Computed values

* Sc$_{2}$Pb$_{4}$NbBiO$_{12}$ (Pmm2): DFT (PBEsol) (remark: doubtful: the cell and its end members may not have kept one structure) energy of mixing from ScPb2NbO6 and ScPb2BiO6 in the Amm2 structure 3.053 meV/atom